Bi<sub>2</sub>Br<sub>2</sub>HfZr, 2D form; LDA (VWN); density of states within about 0.2 eV of the Fermi level: 0.521 states/eV per atom